Formula, Symmetry, System, Theory, Remark, Result
V₂N, No. 162, "vacancy-assisted Mg migration, V-site substitutional–vacancy pair, vacancy also on the V site", r²SCAN, -, "Q_Bader(Mg), lowest-energy state 1.63 e; local magnetic moment on Mg in the most stable configuration 0 Bohr magnetons; defect-induced volume change upon relaxation, lowest-energy state -0.4 Å^3; shortest Mg-N distance in the lowest-energy state 2.02 angstrom"
Os, No. 194, "vacancy-assisted Mg migration, Os-site substitutional–vacancy pair, vacancy also on the Os site", r²SCAN, -, Bader atomic charge of magnesium in the transition-state configuration 1.61 e; μ(Mg) at the transition state 0 Bohr magnetons; V_rel (saddle point) 1.4 Å^3; minimum Mg-Os distance at the transition state 2.69 angstrom
rhombohedral AlLaO₃, -, "O monovacancy paired with a Mg substitutional on Al, charge -1, atom: Mg with 5 O at 1.98 to 2.01 Å, part of the defect", r²SCAN, the vacancy's electrons may be shared out unevenly, net Bader charge on Mg in the ground state 1.63 e
4H-SiC, -, "Mg substitutional on Si paired with an As substitutional on Si, 4H polytype, charge -1, on the Si site with 4 C at 1.88 to 1.89 Å, atom: Mg with 4 C at 2.07 to 2.09 Å, part of the defect", r²SCAN, -, net Bader charge on Mg in the ground state 1.56 e
ZB InP, -, "P monovacancy paired with a Mg substitutional on In, charge +2, atom: Mg with 3 P at 2.44 Å, part of the defect", r²SCAN, -, net Bader charge on Mg in the ground state 1.52 e
TaN, No. 187, interstitial Mg diffusion, r²SCAN, -, Bader atomic charge of magnesium in the transition-state configuration 1.53 e; μ(Mg) at the transition state 0 Bohr magnetons; V_rel (saddle point) 22.0 Å^3; minimum Mg-N distance at the transition state 1.82 angstrom; minimum Mg-Ta distance at the transition state 2.30 angstrom
Al₃Ru₂, No. 139, "Mg substitutional on Al, most stable of the symmetry-inequivalent sites", r²SCAN, -, net Bader charge of magnesium 1.59 e; atomic magnetic moment of magnesium 0 Bohr magnetons; trace of the relaxation volume tensor 2.9 Å^3; shortest magnesium-ruthenium distance 2.59 angstrom; shortest magnesium-aluminum distance 2.72 angstrom
Mg_Nb in a-Ni₆₀Nb₄₀, -, average over sites, r²SCAN, a learned potential made the glass, QB(Mg) 1.56 e; VB(Mg) 5.4 Å^3; local moment on the Mg atom 0 Bohr magnetons; shortest interatomic distance from Mg 2.60 angstrom
bare MgO(100), -, "surface Mg atom (bonded to 4 O, and to F of the adsorbate; level with the adsorbate-free surface's top heavy atom; one of 3 alike) beside reacted XeF2 (split into Xe (with no bond to the surface) and 2 × F (on Mg)), coverage 0.71 per nm²", r2SCAN on r2SCAN+rVV10 geometries, other products may be lower, Mg Bader charge (ground state) 1.68 e; Bader charge of Mg with the core hole (hole charge included) 2.26 e; range of initial-state Mg 2p3/2 core-level shifts among like atoms (max − min) 0.31 eV